Simulation summary

α-Al₂O₃, selenium at the oxygen position (Se_O), μ_tot(q = +6) = 0 μB, μ_tot(q = +5) = 1 μB / HISS (remark: it has rearranged away from the named sites; an unsure charge correction; such values missed their lab check) / Franck–Condon energy EFC in final charge state +6, from the ground-state geometry of initial charge state +5: 1.55 eV / Franck–Condon energy EFC in final charge state +5, from the ground-state geometry of initial charge state +6: 3.10 eV
4H-SiC, interstitial silver (Agᵢ), spin-polarized, total moment 1 μB at charge state 0 and 0 μB at charge state -1, not the lowest-energy structure but a metastable one at charge state 0 / r2SCAN (remark: one charge is never the lowest (negative U); such values missed their lab check) / Franck–Condon energy EFC in final charge state 0, from the ground-state geometry of initial charge state -1: 0.42 eV / Huang–Rhys factor in charge state 0, starting from the geometry of charge state -1: 7.2 / effective phonon energy at charge 0, 0/-1 configuration coordinate: 51 meV / Franck–Condon energy EFC in final charge state -1, from the ground-state geometry of initial charge state 0: 0.40 eV / Huang–Rhys factor in charge state -1, starting from the geometry of charge state 0: 6.5 / effective phonon energy at charge -1, 0/-1 configuration coordinate: 53 meV
monoclinic HfO2 (space group P21/c), Al on Hf's site next to interstitial H, net spin 1 μB at charge -1 and 0 μB at charge -2, in a metastable form at charge -1 / HISS (remark: one charge is never the lowest (negative U); it has rearranged away from the named sites; such values missed their lab check) / Franck–Condon energy EFC in final charge state -1, from the ground-state geometry of initial charge state -2: 1.84 eV / Franck–Condon energy EFC in final charge state -2, from the ground-state geometry of initial charge state -1: 2.11 eV
zinc-blende SiGe, hydrogen–antimony complex (Hᵢ–Sb_Si), ordered compound, not a random alloy, M_tot(q = +2) = 0 μB, M_tot(q = +1) = 1 μB, q = +1 in a local, not global, energy minimum / HISS (remark: one charge is never the lowest (negative U); the pair isn't bound at some charges; such values missed their lab check) / Franck–Condon energy EFC in final charge state +2, from the ground-state geometry of initial charge state +1: 0.10 eV / Huang–Rhys factor in charge state +2, starting from the geometry of charge state +1: 4.4 / effective phonon energy at charge +2, +2/+1 configuration coordinate: 23 meV / Franck–Condon energy EFC in final charge state +1, from the ground-state geometry of initial charge state +2: 0.09 eV / Huang–Rhys factor in charge state +1, starting from the geometry of charge state +2: 4.2 / effective phonon energy at charge +1, +2/+1 configuration coordinate: 20 meV
wurtzite GaN (space group P63mc), Os on Ga's site, net spin 2 μB at charge +3 and 1 μB at charge +2 / HSE06 (remark: such values missed their lab check) / Franck–Condon energy EFC in final charge state +3, from the ground-state geometry of initial charge state +2: 0.55 eV / Huang–Rhys factor in charge state +3, starting from the geometry of charge state +2: 13 / effective phonon energy at charge +3, +3/+2 configuration coordinate: 34 meV / Franck–Condon energy EFC in final charge state +2, from the ground-state geometry of initial charge state +3: 0.54 eV / Huang–Rhys factor in charge state +2, starting from the geometry of charge state +3: 13 / effective phonon energy at charge +2, +3/+2 configuration coordinate: 34 meV
α-quartz SiO₂ (space group No. 154), vacancy–arsenic complex (V_O–As_Si), spin-polarized, total moment 0 μB at charge state +1 and 1 μB at charge state 0, not the lowest-energy structure but a metastable one at charge state 0 / r2SCAN (remark: from an extrapolated curve; such values missed their lab check) / Franck–Condon energy EFC in final charge state 0, from the ground-state geometry of initial charge state +1: 3.20 eV
β-Si₃N₄, manganese at the silicon position (Mn_Si), μ_tot(q = 0) = 3 μB, μ_tot(q = -1) = 4 μB / HSE06 (remark: such values missed their lab check) / Franck–Condon energy EFC in final charge state 0, from the ground-state geometry of initial charge state -1: 0.78 eV / Huang–Rhys factor in charge state 0, starting from the geometry of charge state -1: 11 / effective phonon energy at charge 0, 0/-1 configuration coordinate: 60 meV / Franck–Condon energy EFC in final charge state -1, from the ground-state geometry of initial charge state 0: 0.85 eV / Huang–Rhys factor in charge state -1, starting from the geometry of charge state 0: 12 / effective phonon energy at charge -1, 0/-1 configuration coordinate: 60 meV
diamond cubic Si (space group No. 227), nickel–sulfur complex (Niᵢ–S_Si), spin-polarized, total moment 1 μB at charge state +1 and 0 μB at charge state 0, not the lowest-energy structure but a metastable one at charge state +1 / HISS (remark: it has rearranged away from the named sites; such values missed their lab check) / Franck–Condon energy EFC in final charge state +1, from the ground-state geometry of initial charge state 0: 0.25 eV / Huang–Rhys factor in charge state +1, starting from the geometry of charge state 0: 17 / effective phonon energy at charge +1, +1/0 configuration coordinate: 15 meV / Franck–Condon energy EFC in final charge state 0, from the ground-state geometry of initial charge state +1: 0.28 eV / Huang–Rhys factor in charge state 0, starting from the geometry of charge state +1: 14 / effective phonon energy at charge 0, +1/0 configuration coordinate: 20 meV